According to r²SCAN+rVV10 + spin-orbit coupling, Pt substitutional at the S site of freestanding single-layer 1T-SnS2 (remark: such values missed their lab check) has a trap level Et − Ev (2+/0) of 0.33 eV, a trap depth Ec − Et (2+/0) of 1.62 eV and a (+2/0) charge transition level relative to the vacuum level of -6.78 eV.
At the G0W0@ωB97X-D3(BJ)//ωB97X-D3(BJ) level, gaseous Cu(OH)(Me-amd) (name: (N,N'-dimethylacetamidinato)(hydroxo)copper) (remark: not checked against measurements) shows an IE of occupied level 37, numbered from the top with degenerate levels merged of 29.4 eV.
According to r²SCAN+rVV10, an orthorhombic (Pca2_1) Hf0.5Zr0.5O2(001) ferroelectric capacitor with W(110) electrodes at zero bias (8 cation planes thick, ordered alloy, bcc W strained to fit the film, single domain, polarization counted from cubic fluorite, with Ge in place of all the outermost cations at its top interface, polarized away from the top interface, at the interface that the polarization points toward) (remark: not checked against measurements; an interface reacted) has a N_contacts/A for O(film)–W(electrode) of 8.8 per nm², a minimum d(O–W) across the interface (film O, electrode W) of 2.01 angstrom, a mean contact distance between the film's oxygen and the electrode's tungsten atoms of 2.08 angstrom, a N_contacts/A for Zr(film)–W(electrode) of 15.1 per nm², a minimum d(Zr–W) across the interface (film Zr, electrode W) of 2.86 angstrom and a mean contact distance between the film's zirconium and the electrode's tungsten atoms of 3.29 angstrom.
According to HSE06 + transition-state theory with r²SCAN prefactors, interstitial H in amorphous In-Sn-Zn oxide (In:Sn:Zn = 4:1:1) (150-atom sample no. 2) (remark: a learned potential made the glass; the activation energy is too high, to judge by measurements on In-Ga-Zn oxides) has an Ea from an Arrhenius fit of the defect diffusivity over 100–400 °C, charge state +1 of 1.13 eV and a base-10 logarithm of the diffusivity prefactor D0 in cm²/s in the +1 charge state, 100–400 °C of -1.3.
At the PBEsol at r²SCAN's lattice level, Si incorporated on the Ga sublattice complexed with O incorporated on the P sublattice (SiGa–OP) in zinc-blende GaP (space group F-43m) (charge state 0, Cs symmetry) shows a Si–O bond length at the defect (64-site supercell, single k-point) of 1.639 angstrom.
At the harmonic transition-state theory on r²SCAN+rVV10//rev-vdW-DF2 level, dissociation of adsorbed Ir(cyclo[CH2CH2CHCHCH2CHCHCH]) into Ir* and cyclo[CH2CH2CHCHCH2CHCHCH]* on Ir(100) (remark: the same calculation in rev-vdW-DF2 missed its lab check on barriers; DFT didn't follow the whole path) shows a decadic logarithm of the forward rate coefficient in s⁻¹ at 200 °C of 1.3, a decadic logarithm of the forward rate coefficient in s⁻¹ at 300 °C of 3.2, a decadic logarithm of the forward rate coefficient in s⁻¹ at 400 °C of 4.5 and a log10(k_rev/s⁻¹) at 300 °C, per site at unit coverages of 1.8.
At the r²SCAN molecular dynamics level, the recoil ejection of CuBr from the surface of initially bare Cu(111), then modified (added Br: 6.1 per nm²) (kick along the outward normal to the group CuBr as a whole with ligands that it shared with its neighbours, which has 9 Cu-Cu and 2 Br-Cu bonds to the surface and whose Cu lies 2.03 Å below the highest atom, 0.66 nm² cell at 0 K, one trajectory after a recoil of 6.232 eV) shows a normal kinetic energy of CuBr at 160.56 fs of 1.95 eV, a normal kinetic energy of CuBr at 195.42 fs of 1.65 eV, a normal kinetic energy of CuBr at 228.86 fs of 1.40 eV, a normal kinetic energy of CuBr at 269.75 fs of 1.04 eV, a normal kinetic energy of CuBr at 311.6 fs of 0.72 eV and a normal kinetic energy of CuBr at 371.39 fs of 0.50 eV.
At the DD-PBE0 on HSE06 geometries level, a vacancy on the Al sublattice complexed with Be incorporated on the Al sublattice (VAl–BeAl) in wurtzite AlN (space group P63mc) (charge -1, spin 3/2, about Cs symmetry, nucleus: Al with 4 N at 1.85 to 1.90 Å, 3.79 Å from the atom with the most spin, mean of 2 alike) (remark: a state with opposed spins is lower; the ground state is unsure) shows an aluminum-27 nuclear quadrupole coupling eQV_zz/h of -3.47 MHz and a Voronoi spin population of the atom of 0.000 electrons.